Crystal & Space group & Case & Method & Remark & Result \\
\hline
β-Si$_3$N$_4$ & P6$_3$/m & $\mathrm{Pd_{Si}}$ defect, charge +1, spin 1/2, about Cs symmetry, nucleus: N with 2 Si at 1.72 to 1.74 Å and 1 Pd at 1.96 Å, 1.96 Å from the atom with the most spin, mean of 2 alike & HSE06 & - & ¹⁴N isotropic hyperfine coupling constant 6.25 MHz; ¹⁴N anisotropic hyperfine constant b (A∥ = a + 2b) 11.1 MHz; ¹⁴N quadrupole coupling constant e²qQ/h 3.90 MHz; EFG asymmetry parameter η 0.74; atomic spin population (Voronoi partitioning) 0.171 electrons; s-orbital spin population in the atom's PAW sphere 0.004 electrons \\
bare Ru(0001) surface & - & Al atom (bonded to C and 2 Cl, and to 3 Ru of the surface) of intact adsorbed AlMeCl2, surface concentration Γ = 0.99 nm⁻² & r2SCAN ΔSCF on r2SCAN+rVV10 geometries & its lab check passed, but had no case like this; its calibration, in a metal, may not carry over; at best metastable, as a reacted form is lower & binding energy of the Al 2p3/2 photoemission line (zero at the Fermi level, calibrated using one measured line) 73.06 eV \\
bare wurtzite ZnO(10-10) & - & reaction BCl3 → BCl2* + Cl* (dissociative adsorption), 1.34 nm² supercell & r2SCAN+rVV10 & - & change in the cell's outward dipole with the products adsorbed, from the surface before the step -0.09 e Å \\
aluminum nitride AlN & - & ($\mathrm{Mg_{Al}}$ + $\mathrm{V_{Al}}$) complex, charge 0, spin 1, about Cs symmetry, nucleus: Mg with 4 N at 2.01 to 2.06 Å, part of the defect, 3.11 Å from the atom with the most spin & HSE06 & the ground state is unsure; may be spin-contaminated; the isotropic part lacks core polarization & isotropic part of the ²⁵Mg hyperfine tensor -1.78 MHz; b(²⁵Mg) = (A∥ − a)/2 0.24 MHz \\
an extra B atom in amorphous Ti42Si8N50 & - & in one cell, at the highest saddle of the easiest endless path, with nearby atoms N 1.50, N 1.52, Ti 2.13, Ti 2.13, Ti 2.27, Ti 2.34, Ti 2.47, Ti 2.65 Å away & r²SCAN & a learned potential made the glass & atoms-in-molecules (AIM) net charge on the B atom 0.50 e; approximate partial molar volume of boron (per atom) 15.4 Å^3; max. displacement u$_{max}$ of the host atoms (reached by Ti) 0.76 Å \\
Ge & - & ($\mathrm{V_{Ge}}$ + $\mathrm{H_{i}}$) complex, charge-state-specific ground-state geometry & r²SCAN & - & lowest principal elastic dipole moment at charge 0 (positive sign: defect expands the lattice) -12.3 eV; P$_2$ (q = 0), elastic dipole tensor eigenvalue with P$_1$ ≤ P$_2$ ≤ P$_3$ (positive for expansion) -3.6 eV; P$_1$ in the 0 charge state (elastic dipole principal values ordered P$_1$ ≥ P$_2$ ≥ P$_3$, positive for dilatation of the crystal) 3.4 eV \\
a-In-Zn-O (cation ratio In:Zn = 1:2) & - & In atom (with a share of the trapped electrons; neighbours O at 2.15, 2.16, 2.21, 2.34 and 2.35 Å; nearest metal In at 2.86 Å; 2.86 Å from the defect) at interstitial H (charge -1; as a hydroxyl; nearest metals Zn at 2.2 Å, Zn at 2.2 Å, Zn at 2.6 Å, In at 2.7 Å and In at 2.9 Å) & LAK on r2SCAN geometries & such values missed their lab check, which had only other elements; a learned potential made the glass; it may ionize in a larger cell; metals trap two of the electrons, and in HSE06 such forms are almost never as stable as charge +1 & ¹¹⁵In nuclear quadrupole coupling constant (C_Q) 119 MHz; EFG asymmetry parameter η 0.35 \\
the gas-phase reaction Hf(nPr)(OMe)3 → Hf(OMe)3 + nPr & - & - & PBE0-D3(BJ) & not checked against measurements & reaction entropy change at 298 K, 1 bar 195 J/(mol K) \\
a-In-Zn-O (cation ratio In:Zn = 5:1) & - & O atom (neighbours In at 2.07 Å (which has 5 O), In at 2.13 Å (5 O), In at 2.13 Å (5 O), In at 2.22 Å (5 O)), melt-quench model no. 7, without defects & HSE06 ΔSCF on r2SCAN geometries & not checked against measurements; a learned potential made the glass & O 1s core-level shift (CLS) from the mean O binding energy in the pristine film 0.38 eV \\
tantalum nitride TaN & P$\bar{6}$2m & cleavage along the (10$\bar{1}$0) plane, ε-phase, cleavage through a 1.50 Å interlayer gap giving mixed Ta–N and pure Ta terminations & r²SCAN & - & number of broken bonds per unit area 19.8 per nm²; elastic stiffness C′_33 (x′_3 along the plane normal) 564 GPa \\
a-In-Ga-O (cation ratio In:Ga = 2:1) & - & H atom (neighbours In at 1.72 Å (which has 4 O); nearest O at 2.44 and 2.89 Å) at an O vacancy holding two H (charge 0; as two H on metals; the missing O was bonded to 2 In and 1 Ga; nearest metals Ga at 1.9 Å, In at 2.0 Å, In at 2.1 Å, In at 3.4 Å and In at 3.8 Å) & r²SCAN & such values missed their lab check, which had only other elements; a learned potential made the glass; the structure isn't a minimum in HSE06; includes a lasting rearrangement of the glass & nuclear quadrupole coupling constant C_Q of ²H 0.057 MHz; EFG asymmetry parameter η 0.11 \\
wurtzite GaN & P63mc & Be on Ga's site next to a vacancy of Ga, in its lowest form at each charge & HSE06 & the pair may not be bound; not checked against measurements & (2−/3−) charge transition level above the VBM 2.20 eV; shift per unit pressure of the (-2/-3) defect level measured from the valence band edge, E$_T$ − E$_V$ 6 meV/GPa; shift per unit pressure of the (-2/-3) trap depth measured from the conduction band edge, E$_C$ − E$_T$ 32 meV/GPa \\
otherwise clean GaN(10-10) & - & reaction H* + H* → H2(g) (recombinative desorption) at two bonded surface atoms (B-H and N-H), 1.32 nm² cell & HSE06-D3(BJ)//r2SCAN+rVV10 & not checked against measurements & ΔE$_{rxn}$ (separated products) 0.90 eV; ΔE$_{rxn}$ (adsorbed products, before desorption) 0.79 eV; desorption energy of the gaseous product 0.11 eV \\
(101)-oriented alpha-cristobalite SiO$_2$ with a silanol number of 4.9 OH/nm2 (all single silanols) & - & reaction O-Ge(OMe)3* + H2O → O-Ge(OH)(OMe)2* + MeOH (co-reactant's ligand exchange; following O-H* + Ge(OMe)4 → O-Ge(OMe)3* + MeOH; the grafted Ge is bonded to one O of the surface), 1.63 nm² supercell & transition-state theory on HSE06-D3(BJ)//r2SCAN+rVV10 with a ωB97M-V cluster correction & r2SCAN+rVV10 missed its lab check on barriers; a higher saddle may lie on the way; this method's largest rise lies between other states & lg(k/s⁻¹) for passage over the barrier from the adsorbed state at 300 °C 5.6; lg(k/s⁻¹) for passage over the barrier from the adsorbed state at 400 °C 6.6 \\
a-In-Zn-O (cation ratio In:Zn = 2:1) & - & O atom (bonded to 2 In and 2 Zn; 3.97 Å from the defect) at interstitial H (charge +1; as a hydroxyl; nearest metals Zn at 2.5 Å, In at 2.6 Å, In at 2.6 Å, Zn at 2.7 Å and In at 2.8 Å) & HSE06 on r2SCAN geometries & such values missed their lab check; a learned potential made the glass & ¹⁷O quadrupole coupling constant (C_Q) -2.46 MHz \\
O_i in the interfacial region of SiO$_2$ on Si(111) & - & 6.2 Å from interface 1 in a-SiO$_2$, bonded to 2 Si for q = 0 and to 2 Si for q = -2 & TASK & one site in one model; one charge is only metastable; includes a wider rearrangement of the stack; the defect moves or rebonds away from this site; not converged with the cell's size; its depth differs with its charge; the same calculation in HSE06 missed its lab check & defect level (0/-2) above E$_V$ of silicon -0.02 eV \\